Calculated properties

Ag2MnGeS4 (space group I-4, No. 82); r2SCAN meta-GGA; formation energy: -0.52 eV per atom
LaPTe (space group Pnma, No. 62); r2SCAN+rVV10; electron density of states mass: 1.6 m_e; effective density of conduction states at 300 K: 5.3e+19 per cm³; distance to the next conduction band: 0.00 eV; hole mass: 1.6 m_e; hole density of states mass: 5.9 m_e; effective density of valence states at 300 K: 3.6e+20 per cm³
YAu3Al7 (space group R-3c, No. 167); r2SCAN meta-GGA; mean Bader charge (Y): 1.72 e; mean Bader charge (Au): -3.72 e; mean Bader charge (Al): 1.35 e
Na4ScRh3O8 (space group R-3m, No. 166); HSE06 hybrid DFT; computed band gap: 3.16 eV